{"formula": "strontium niobium molybdenum oxide Sr₂NbMoO₆", "sg": "C2", "xc": "r2SCAN meta-GGA", "volumetric mass density [g cm⁻³]": 5.88, "energy relative to competing phases [meV/atom]": 17, "cohesive energy of the solid [eV/atom]": 6.17}
{"formula": "K4CdAs2", "sg": "R-3m", "xc": "r2SCAN meta-GGA", "volumetric mass density [g cm⁻³]": 2.58, "energy relative to competing phases [meV/atom]": -49, "cohesive energy of the solid [eV/atom]": 2.01}
{"formula": "V5Ir3", "sg": "P-4m2", "xc": "r2SCAN meta-GGA", "volumetric mass density [g cm⁻³]": 12.69, "energy relative to competing phases [meV/atom]": 36, "cohesive energy of the solid [eV/atom]": 6.14, "DOS(EF) [per eV per atom]": 1.01}
{"formula": "Ba3Cu2Cd4Ge6", "sg": "I4/mmm", "xc": "r2SCAN meta-GGA", "volumetric mass density [g cm⁻³]": 6.78, "cohesive energy of the solid [eV/atom]": 3.16, "DOS(EF) [per eV per atom]": 0.231}
{"formula": "P₂O₂F₄", "sg": "P1̄", "xc": "PBE+D3", "volumetric mass density [g cm⁻³]": 2.18}
{"formula": "potassium copper iron sulfide K₄CuFeS₄", "sg": "I222", "xc": "r2SCAN meta-GGA", "volumetric mass density [g cm⁻³]": 2.63, "energy relative to competing phases [meV/atom]": 3, "cohesive energy of the solid [eV/atom]": 3.48}
{"formula": "lanthanum samarium oxide La₃SmO₆", "sg": "P3m1", "xc": "r2SCAN meta-GGA", "volumetric mass density [g cm⁻³]": 6.89, "energy relative to competing phases [meV/atom]": 11}
{"formula": "rhodium selenide Rh₃Se₈", "sg": "R3̄", "xc": "r2SCAN meta-GGA", "volumetric mass density [g cm⁻³]": 7.16, "energy relative to competing phases [meV/atom]": -34, "cohesive energy of the solid [eV/atom]": 3.78, "DOS(EF) [per eV per atom]": 0.27}
{"formula": "CuTeSeCl", "sg": "P21/c", "xc": "r2SCAN+D4", "volumetric mass density [g cm⁻³]": 5.01}
{"formula": "barium strontium iron oxide Ba₂Sr₂Fe₄O₉", "sg": "P4/mmm", "xc": "r2SCAN meta-GGA", "volumetric mass density [g cm⁻³]": 5.69, "cohesive energy of the solid [eV/atom]": 5.33}
{"formula": "Fr₃CoO₃(O₂)", "sg": "Ima2", "xc": "r2SCAN+U", "volumetric mass density [g cm⁻³]": 5.31}
{"formula": "YAgB₄S₈", "sg": "C2", "xc": "r2SCAN meta-GGA", "volumetric mass density [g cm⁻³]": 3.41, "energy relative to competing phases [meV/atom]": 80, "cohesive energy of the solid [eV/atom]": 4.66}
{"formula": "rubidium molybdenum oxide Rb₂Mo₈O₂₅", "sg": "C2/m", "xc": "r2SCAN+rVV10", "volumetric mass density [g cm⁻³]": 4.26, "cohesive energy of the solid [eV/atom]": 5.57}
{"formula": "Mn3CdN", "sg": "Pm-3m", "xc": "r2SCAN meta-GGA", "volumetric mass density [g cm⁻³]": 7.28, "energy relative to competing phases [meV/atom]": 5, "cohesive energy of the solid [eV/atom]": 3.41, "DOS(EF) [per eV per atom]": 0.36}
{"formula": "K2PtS", "sg": "Cmcm", "xc": "r2SCAN meta-GGA", "volumetric mass density [g cm⁻³]": 5.15, "energy relative to competing phases [meV/atom]": 84, "cohesive energy of the solid [eV/atom]": 3.45}
{"formula": "Ru-Os-Al compound RuOsAl₂", "sg": "Fm3̄m", "xc": "r2SCAN meta-GGA", "volumetric mass density [g cm⁻³]": 10.72, "energy relative to competing phases [meV/atom]": 21, "cohesive energy of the solid [eV/atom]": 5.98, "DOS(EF) [per eV per atom]": 0.69}
{"formula": "bismuth telluride Bi₂Te₃", "sg": "C2/m", "measured": "Bi2Te3 (R-3m): cohesive energy = 2.34 eV per atom (heats of formation); Bi2Te3 (rhombohedral, R-3m): density = 7.85 g/cm³", "xc": "DFT (PBE)", "volumetric mass density [g cm⁻³]": 7.31, "energy relative to competing phases [meV/atom]": 72, "cohesive energy of the solid [eV/atom]": 2.63}
{"formula": "LuTl", "sg": "Pm-3m", "xc": "r2SCAN meta-GGA", "volumetric mass density [g cm⁻³]": 12.33, "cohesive energy of the solid [eV/atom]": 3.51, "DOS(EF) [per eV per atom]": 0.72}
{"formula": "potassium cobalt oxide K₂Co₂O₅", "sg": "R32", "xc": "r2SCAN+U", "volumetric mass density [g cm⁻³]": 2.73}
{"formula": "Rb₃(OH)₃·2H₂O", "sg": "Pm", "xc": "r2SCAN+rVV10", "volumetric mass density [g cm⁻³]": 3.13, "energy relative to competing phases [meV/atom]": 11}
{"formula": "Li-Ba-Bi compound Li₂Ba₄Bi₃", "sg": "I4/mmm", "xc": "r2SCAN meta-GGA", "volumetric mass density [g cm⁻³]": 5.98, "energy relative to competing phases [meV/atom]": 18, "cohesive energy of the solid [eV/atom]": 3.03, "DOS(EF) [per eV per atom]": 0.17}
{"formula": "Ba-Zn-Sn compound BaZnSn", "sg": "P4/nmm", "xc": "r2SCAN meta-GGA", "volumetric mass density [g cm⁻³]": 5.82, "cohesive energy of the solid [eV/atom]": 2.85, "DOS(EF) [per eV per atom]": 0.164}
{"formula": "cobalt iron vanadium oxide CoFeVO₅", "sg": "C2/c", "xc": "r2SCAN meta-GGA", "volumetric mass density [g cm⁻³]": 4.27, "energy relative to competing phases [meV/atom]": 35, "cohesive energy of the solid [eV/atom]": 5.45}
{"formula": "tantalum tungsten carbide TaW₂C₃", "sg": "P6₃/mmc", "xc": "r2SCAN meta-GGA", "volumetric mass density [g cm⁻³]": 15.13, "energy relative to competing phases [meV/atom]": 212, "cohesive energy of the solid [eV/atom]": 7.92, "DOS(EF) [per eV per atom]": 0.26}
{"formula": "Ni₅I₂O₁₂", "sg": "P1", "xc": "r2SCAN+rVV10", "volumetric mass density [g cm⁻³]": 6.13, "energy relative to competing phases [meV/atom]": 72, "cohesive energy of the solid [eV/atom]": 4.04}
{"formula": "potassium samarium oxide KSmO₂", "sg": "R3̄m", "measured": "density = 5.43 g/cm³ (α-NaFeO2 type, powder, directly measured, not X-ray density)", "xc": "r2SCAN+rVV10", "volumetric mass density [g cm⁻³]": 5.44, "energy relative to competing phases [meV/atom]": -141}
{"formula": "Mn4ON2", "sg": "P42/nmc", "xc": "r2SCAN meta-GGA", "volumetric mass density [g cm⁻³]": 5.13, "energy relative to competing phases [meV/atom]": 149, "cohesive energy of the solid [eV/atom]": 4.43}
{"formula": "ordered Na₀.₅Li₀.₅VCl₃", "sg": "P312", "xc": "r2SCAN+U", "volumetric mass density [g cm⁻³]": 2.69}
{"formula": "orthorhombic FeV₂O₄", "measured": "FeV2O4 (spinel, Fd-3m): density = 4.89 g/cm³ (X-ray density)", "xc": "r2SCAN+U", "volumetric mass density [g cm⁻³]": 4.85, "energy relative to competing phases [meV/atom]": -39}
{"formula": "lithium strontium magnesium nitride LiSr₂Mg₂N₃", "sg": "R3̄m", "xc": "r2SCAN+rVV10", "volumetric mass density [g cm⁻³]": 3.48, "energy relative to competing phases [meV/atom]": 173, "cohesive energy of the solid [eV/atom]": 3.59}
{"formula": "cesium palladium fluoride CsPdF₃", "sg": "I4/mcm", "case": "no spin", "xc": "r2SCAN+rVV10", "volumetric mass density [g cm⁻³]": 5.78, "cohesive energy of the solid [eV/atom]": 3.70, "DOS(EF) [per eV per atom]": 0.107}
{"formula": "marcasite-type RuTe₂", "sg": "Pnnm", "measured": "RuTe2 (pyrite, Pa-3): density = 9.066 g/cm³", "xc": "r2SCAN+rVV10", "volumetric mass density [g cm⁻³]": 8.62, "energy relative to competing phases [meV/atom]": -413, "cohesive energy of the solid [eV/atom]": 4.31}